AlGa$_3$N$_4$ (R3m), neutral Al-on-Ga antisite ($\mathrm{Al_{Ga}}$) (site 2 of 3), 32-atom supercell
functional: GGA-PBEsol
calculated largest energy gap near the Fermi level: 2.237 eV
calculated HOMO-LUMO gap: 2.237 eV
observed: Al0.25Ga0.75N (alloy, amorphous): optical gap 4.1 eV (film, from transmission cutoff near 300 nm, UV-visible transmission)

Al$_3$CoRu$_2$ (P4/nmm), (100) surface plane, thickness t = 6.2 Å
functional: HISS
remark: doubtful: it includes the strain energy of another functional's geometry
specific surface energy: 1.96 J m⁻²